DFT results

At the rVV10 level, MnMgCl2Br2 (C2/m, #12) shows an average volume per atom of 25.1 Å³ per atom.
According to PET-MAD-S 1.6 (machine-learned potential), In2Ga2P3As (Pmm2) has a ΔEf of -0.41 eV per atom.
At the HSE06@PBE level, LuTaO4 (P-4m2, #115) (at 3 GPa) shows a theoretical electronic band gap of 4.51 eV.
According to SevenNet-l3i5 (machine-learned potential), β-NbRu (remark: doubtful: the cell is unstable against strain in DFT) has a C11 of 230.0 GPa, a C12 of 243.6 GPa and a C44 of 65.50 GPa.